{"formula": "orthorhombic Cd(HF2)2", "sg": "Fddd, orthorhombic", "xc": "DFT (r2SCAN)", "average atomic basin volume of cadmium from Bader analysis [Å3]": 13.3, "average atomic basin volume of hydrogen from Bader analysis [Å3]": 0.8, "average atomic basin volume of fluorine from Bader analysis [Å3]": 14.1}
{"formula": "monoclinic KCrP2O7", "sg": "P21/c, monoclinic", "xc": "r²SCAN+U shifted to the HSE06 gap", "photon energy hν at the 1 per micron onset of direct absorption [eV]": 5.30, "calculated E_onset − Eg [eV]": 0.00, "photon energy hν at the 10 per micron onset of direct absorption [eV]": 5.78, "direct contribution to the absorption coefficient at 589 nm [per μm]": 0.00, "η_max of an ideal 0.5 μm thick solar cell (direct transitions only) [%]": 0.0}
{"formula": "tetragonal YScZn", "sg": "I4mm, tetragonal", "xc": "DFT (r2SCAN)", "shortest Sc–Zn bond length [Å]": 2.87, "shortest Y–Zn bond length [Å]": 3.11}
{"formula": "orthorhombic TaCoIrPt", "sg": "Pmmm, orthorhombic", "xc": "DFT (r2SCAN)", "Co NQCC (absolute value) [MHz]": 20.3, "highest pure quadrupole resonance frequency of cobalt [MHz]": 4.05}